Simulation summary

MACE-MPA-0 (machine-learned potential) gives V7Si [I4/mmm] a G_VRH of 50.37 GPa, a VRH-averaged elastic modulus E of 138.6 GPa, a stiffness matrix element C11 of 261.2 GPa, a stiffness matrix element C12 of 151.4 GPa, a stiffness matrix element C13 of 151.8 GPa and a stiffness matrix element C33 of 238.6 GPa.

PET-OMat-S (machine-learned potential) predicts that Ni4CoFe2 [R3m] has a G_VRH of 71.50 GPa, a VRH-averaged elastic modulus E of 187.9 GPa, a stiffness matrix element C11 of 299.8 GPa, a stiffness matrix element C12 of 129.9 GPa, a stiffness matrix element C13 of 80.91 GPa and a stiffness matrix element C33 of 333.7 GPa.

SevenNet-l3i5 (machine-learned potential) predicts that IrSrBaO4 [Cmcm] has a G_VRH of 49.36 GPa, a VRH-averaged elastic modulus E of 130.2 GPa, a highest phonon frequency at q = 0 for the cell used in the calculation of 627.9 1/cm, a Poisson's ratio (Hill) of 0.319, a longitudinal wave velocity of the polycrystalline aggregate of 4.958 km/s and a polycrystalline transverse sound velocity of 2.558 km/s.

PET-MAD-S 1.6+D3(BJ) (machine-learned potential) gives ordered InTe0.5Se0.5 [P2/m] a G_VRH of 13.27 GPa, a VRH-averaged elastic modulus E of 33.96 GPa, a highest phonon frequency at q = 0 for the cell used in the calculation of 221.6 1/cm, an energy relative to the composition-weighted average of InTe and InSe in their R-3m forms of 9.42 meV per atom and a Poisson's ratio (Hill) of 0.279.

SevenNet-l3i5 (machine-learned potential) gives Zr5Ti3O4 [Cm] a G_VRH of 61.83 GPa, a VRH-averaged elastic modulus E of 167.5 GPa, a highest phonon frequency at q = 0 for the cell used in the calculation of 494.6 1/cm, an energy relative to the composition-weighted average of Ti2O and Zr2O in their P-3m1 forms of -12.36 meV per atom, a Poisson's ratio (Hill) of 0.355 and a longitudinal wave velocity of the polycrystalline aggregate of 6.560 km/s.

PET-MAD-S 1.6 (machine-learned potential) gives ordered Tl2S0.5Te0.5 [P-1] a G_VRH of 9.44 GPa, a VRH-averaged elastic modulus E of 23.89 GPa, a Poisson's ratio (Hill) of 0.265, a longitudinal wave velocity of the polycrystalline aggregate of 1.923 km/s, a polycrystalline transverse sound velocity of 1.088 km/s and an elastic-constant Debye temperature TD of 111.3 K.

PET-OMAD-S (machine-learned potential) predicts that RbAu2PSe4 [I222] has a G_VRH of 5.01 GPa, a VRH-averaged elastic modulus E of 13.79 GPa, a Poisson's ratio (Hill) of 0.377, a longitudinal wave velocity of the polycrystalline aggregate of 2.026 km/s, a polycrystalline transverse sound velocity of 0.901 km/s and an elastic-constant Debye temperature TD of 99.94 K.

PET-OMat-S (machine-learned potential) predicts that In2AgSbTe2 [I-4m2] has a G_VRH of 14.08 GPa, a VRH-averaged elastic modulus E of 37.43 GPa, a Poisson's ratio (Hill) of 0.329, a longitudinal wave velocity of the polycrystalline aggregate of 3.153 km/s, a polycrystalline transverse sound velocity of 1.592 km/s and an elastic-constant Debye temperature TD of 161.6 K.

SevenNet-l3i5 (machine-learned potential) gives Cu5NiPt4 [C2/m] a G_VRH of 54.27 GPa, a VRH-averaged elastic modulus E of 147.4 GPa, a Poisson's ratio (Hill) of 0.358, a longitudinal wave velocity of the polycrystalline aggregate of 4.124 km/s, a polycrystalline transverse sound velocity of 1.938 km/s and an elastic-constant Debye temperature TD of 274.1 K.

MACE-MPA-0 (machine-learned potential) gives Ca3ZrPd4 [P4/mmm] a G_VRH of 27.04 GPa, a VRH-averaged elastic modulus E of 70.94 GPa, a stiffness matrix element C11 of 96.99 GPa, a stiffness matrix element C12 of 52.01 GPa, a stiffness matrix element C13 of 45.16 GPa and a stiffness matrix element C33 of 88.41 GPa.

MACE-MPA-0 (machine-learned potential) gives Ti6CBi2 [I4/mmm] (remark: doubtful: it relaxed to a cell whose proportions differ from the given one's by over 8%) a G_VRH of 37.47 GPa, a VRH-averaged elastic modulus E of 101.7 GPa, a stiffness matrix element C11 of 157.5 GPa, a stiffness matrix element C12 of 95.87 GPa, a stiffness matrix element C13 of 109.5 GPa and a stiffness matrix element C33 of 128.3 GPa.

MACE-MPA-0 (machine-learned potential) gives SnInO2 [C2/m] a G_VRH of 43.24 GPa, a VRH-averaged elastic modulus E of 113.9 GPa, a stiffness matrix element C11 of 151.8 GPa, a stiffness matrix element C12 of 65.51 GPa, a stiffness matrix element C13 of 67.30 GPa and a stiffness matrix element C33 of 252.3 GPa.

DFT (PBEsol) gives Ruddlesden-Popper Cd2Rb3Cl7 a G_VRH of 10.34 GPa, a VRH-averaged elastic modulus E of 27.32 GPa, a stiffness matrix element C11 of 49.82 GPa, a stiffness matrix element C12 of 12.23 GPa and a stiffness matrix element C13 of 15.19 GPa.

PET-OMat-S (machine-learned potential) gives Mg8SiSn3 [Pm-3m] a G_VRH of 26.33 GPa, a VRH-averaged elastic modulus E of 65.83 GPa, a stiffness matrix element C11 of 76.91 GPa, a stiffness matrix element C12 of 27.43 GPa, a stiffness matrix element C44 of 27.44 GPa and a Poisson's ratio (Hill) of 0.250.

PET-OMat-S (machine-learned potential) gives Cu2Ag3Co3 [R3m] a G_VRH of 40.67 GPa, a VRH-averaged elastic modulus E of 110.3 GPa, a stiffness matrix element C11 of 213.8 GPa, a stiffness matrix element C12 of 108.3 GPa, a stiffness matrix element C13 of 77.74 GPa and a stiffness matrix element C33 of 197.6 GPa.

HSE06 hybrid DFT predicts that ordered AgInS0.5Te1.5 [C2] has a G_VRH of 15.24 GPa, a VRH-averaged elastic modulus E of 40.83 GPa, a Poisson's ratio (Hill) of 0.339, a longitudinal wave velocity of the polycrystalline aggregate of 3.329 km/s, a polycrystalline transverse sound velocity of 1.642 km/s and an elastic-constant Debye temperature TD of 173.6 K.

MACE-MPA-0 (machine-learned potential) predicts that Ga2ZnSr2 [C2/m] has a G_VRH of 18.50 GPa, a VRH-averaged elastic modulus E of 46.48 GPa, a Poisson's ratio (Hill) of 0.257, a longitudinal wave velocity of the polycrystalline aggregate of 3.472 km/s, a polycrystalline transverse sound velocity of 1.987 km/s and an elastic-constant Debye temperature TD of 219.2 K.

MACE-MPA-0 (machine-learned potential) predicts that ZnPt3V2 [P4/mmm] has a G_VRH of 96.37 GPa, a VRH-averaged elastic modulus E of 250.6 GPa, a stiffness matrix element C11 of 385.9 GPa, a stiffness matrix element C12 of 106.0 GPa, a stiffness matrix element C13 of 152.7 GPa and a stiffness matrix element C33 of 289.6 GPa.

DFT (PBEsol) gives Zn2CaRb2Se3S [Cm] a G_VRH of 17.15 GPa, a VRH-averaged elastic modulus E of 42.68 GPa, a highest phonon frequency at q = 0 for the cell used in the calculation of 257.6 1/cm, an energy relative to the composition-weighted average of Rb2CaZn2Se4 and Rb2CaZn2S4 in their C2/m forms of 9.172 meV per atom, a Poisson's ratio (Hill) of 0.245 and a longitudinal wave velocity of the polycrystalline aggregate of 3.454 km/s.

PET-OMat-S+D3(BJ) (machine-learned potential) predicts that GaInYN3 [P21] has a G_VRH of 46.43 GPa, a VRH-averaged elastic modulus E of 124.8 GPa, a Poisson's ratio (Hill) of 0.344, a longitudinal wave velocity of the polycrystalline aggregate of 5.745 km/s, a polycrystalline transverse sound velocity of 2.801 km/s and an elastic-constant Debye temperature TD of 382.0 K.

PET-OMat-S (machine-learned potential) gives ordered Sr0.5Ca0.5Mg3 [P4/mmm] a G_VRH of 13.57 GPa, a VRH-averaged elastic modulus E of 35.15 GPa, a highest phonon frequency at q = 0 for the cell used in the calculation of 217.4 1/cm, a Poisson's ratio (Hill) of 0.295, a longitudinal wave velocity of the polycrystalline aggregate of 4.717 km/s and a polycrystalline transverse sound velocity of 2.542 km/s.

PET-OMat-S (machine-learned potential) gives CoFe4Mn6Ge [Amm2] a G_VRH of 79.34 GPa, a VRH-averaged elastic modulus E of 205.3 GPa, a highest phonon frequency at q = 0 for the cell used in the calculation of 309.3 1/cm, an energy relative to the composition-weighted average of Mn6Co5Ge and Mn6Fe5Ge in their Cmmm forms of 0.063 meV per atom, a Poisson's ratio (Hill) of 0.294 and a longitudinal wave velocity of the polycrystalline aggregate of 5.775 km/s.

MACE-MPA-0 (machine-learned potential) gives ordered VNi5As0.5P0.5 [I4/mmm] a G_VRH of 76.00 GPa, a VRH-averaged elastic modulus E of 201.4 GPa, a highest phonon frequency at q = 0 for the cell used in the calculation of 356.1 1/cm, an energy relative to the composition-weighted average of VNi5As and VNi5P in their P4/mmm forms of 9.611 meV per atom, a Poisson's ratio (Hill) of 0.325 and a longitudinal wave velocity of the polycrystalline aggregate of 6.103 km/s.

PET-OMAD-S+D3(BJ) (machine-learned potential) predicts that Ga2InB2P5 [R3m] has a G_VRH of 52.56 GPa, a VRH-averaged elastic modulus E of 133.6 GPa, a stiffness matrix element C11 of 154.7 GPa, a stiffness matrix element C12 of 55.94 GPa, a stiffness matrix element C13 of 58.38 GPa and a stiffness matrix element C33 of 235.7 GPa.